1. orthorhombic N3Ti2Zr [Immm, #71]: PET-OMAD-S (machine-learned potential) volume 10 Å^3/atom
2. rhombohedral ordered LiCl0.5I0.5 [R-3m, #166]: HSE06 calculated band gap Eg 4.4 eV
3. tetragonal lithium orthoantimonate [I4/mmm, #139], (1 0 0) slab, 8.3 Å thick: PBEsol ⟨dNN⟩ 1.977 Å, film thickness (nucleus to nucleus) 6.855 Å, shortest interatomic distance 1.886 Å
4. monoclinic ordered MoSe1.75Te0.25 [Pm, #6], neutral molybdenum monovacancy (site 2 of 4), periodic cell with 24 atoms: PBE+D3(BJ) average displacement of first-nearest-neighbor atoms away from the defect site -0.079 Å, maximum host-atom displacement 0.370 Å
5. CuAu-type BiNa, (1 1 0) slab, 4.8 Å thick: PBEsol γ_surf 0.3 J/m²
6. monoclinic Ge3PbSi2Sn6 [C2, #5]: r2SCAN (remark: doubtful: it includes the strain energy of another functional's geometry) enthalpy of formation 0.1 eV/atom
7. alpha-tantalum hemicarbide [P-3m1, #164], (11-20) slab, 4.6 Å thick: PBE work function Φ 3.7 eV
8. orthorhombic Bi2Li9Sb [Immm, #71]: PBE enthalpy of formation -0.6 eV/atom
9. BaMg2P2 [P-3m1], (11-20) surface, 11.0 Å film: PBE0@PBE ionization energy 4.8 eV
10. orthorhombic AsK4Li2P [Amm2, #38]: LDA enthalpy of formation -0.5 eV/atom
11. alpha-tungsten monoboride [I41/amd, #141], (1 1 0) slab, 4.4 Å thick: rev-vdW-DF2 density of states within about 0.4 eV of the Fermi energy 0.440 states/eV per atom
12. cubic AlBBe [F-43m, #216], (1 1 0) slab, 7.0 Å thick: PBEsol work function Φ 4.5 eV
13. hexagonal Cd2MgSe3 [P63mc, #186]: HSE06@PBE calculated band gap Eg 1.8 eV
14. hexagonal BaSn5 [P6/mmm, #191], (11-20) slab, 10.7 Å thick: r2SCAN+rVV10 (remark: doubtful) density of states within about 0.2 eV of the Fermi energy 0.388 states/eV per atom
15. SrPb [Cmcm], (010) surface, 6.2 Å film: r2SCAN work function Φ 2.2 eV
16. orthorhombic Fe2PdPt [Pmmm, #47], (1 1 0) slab, 6.5 Å thick: PBEsol density of states within about 0.2 eV of the Fermi energy 0.875 states/eV per atom, spin polarization ratio near the Fermi energy -64.55 %, maximum local spin moment 3.011 μ_B